Calculated properties

Al₃Co₂(100) [C2/m], 14.8 Å slab by GGA-PBEsol (remark: doubtful: the cells may differ in a second way, such as a distortion that only some of them made, so their differences needn't come from the stated change) -> mean nearest-neighbour (NN) spacing 2.411 Å, film thickness (nucleus to nucleus) 12.74 Å, shortest interatomic distance 2.350 Å
β1-ZnNi(110) [P4/mmm], 3.8 Å slab by GGA-PBEsol -> mean nearest-neighbour (NN) spacing 2.419 Å, film thickness (nucleus to nucleus) 2.230 Å, shortest interatomic distance 2.387 Å
Ge₃C(112̄0) [R3m], 5.4 Å slab by GGA-PBEsol -> mean nearest-neighbour (NN) spacing 2.093 Å, film thickness (nucleus to nucleus) 4.794 Å, shortest interatomic distance 1.907 Å
WIrO4 [Cmmm], (100) surface, 6.6 Å film by GGA-PBE -> mean nearest-neighbour (NN) spacing 1.936 Å, film thickness (nucleus to nucleus) 6.360 Å, shortest interatomic distance 1.802 Å
ordered Sn₀.₅Ge₀.₅(100) [Fmmm], 5.5 Å slab by GGA-PBE -> mean nearest-neighbour (NN) spacing 2.684 Å, film thickness (nucleus to nucleus) 2.776 Å, shortest interatomic distance 2.525 Å
disilicon dinitride oxide, thin film exposing the (110) face, about 9 Å thick, with antimony in place of the outermost nitrogen by GGA-PBEsol -> mean nearest-neighbour (NN) spacing 1.752 Å, separation of the outermost nuclei along the surface normal 9.992 Å, substituent–host NN distance in the slab 2.547 Å
ZrPtSi [F-43m], (110) surface, 6.5 Å film by GGA-PBE -> mean nearest-neighbour (NN) spacing 2.553 Å, film thickness (nucleus to nucleus) 4.461 Å, shortest interatomic distance 2.471 Å
KSbO₂(001) [C2/c], 9.2 Å slab by GGA-PBEsol -> mean nearest-neighbour (NN) spacing 2.140 Å, film thickness (nucleus to nucleus) 7.338 Å, shortest interatomic distance 1.899 Å